First-principles data

revPBE predicts that Ga6P5As (P3m1) has a calculated band gap of 1.41 eV.
Measurements on unstrained LiBr (rock-salt, Fm-3m) find a density of 3.46 g/cm³. PBE predicts that LiBr (P63/mmc) (-3% biaxial strain in the (10-10) plane) has a c-axis lattice parameter of 6.261 Å, a mass density of 3.610 g/cm3, an avg. NN distance rNN of 2.688 Å, a smallest first-neighbour distance of lithium of 2.688 Å, a longest Li bond length in the first coordination shell of 2.767 Å and a relative change in the (10-10) interplanar spacing of 1.942 %.
PBE gives Ni4SiGe3 (Pm) a smallest first-neighbour distance of germanium of 2.348 Å and a longest Ge bond length in the first coordination shell of 2.846 Å.
GFN1-xTB (tight binding) predicts that hexagonal B2NAs (#187) (remark: doubtful: it relaxed to a cell whose proportions differ from the given one's by over 8%) has an atomic volume of 12.3 A^3/atom.